Crystal  Symmetry  Method  Result
Na2PdO2  No. 36  r²SCAN  distance between the nearest palladium and oxygen atoms 2.04 angstrom; distance between the nearest sodium and oxygen atoms 2.30 angstrom
Ga3AsTe3  No. 8  r²SCAN+rVV10  distance between the nearest gallium and arsenic atoms 2.46 angstrom; distance between the nearest gallium and tellurium atoms 2.54 angstrom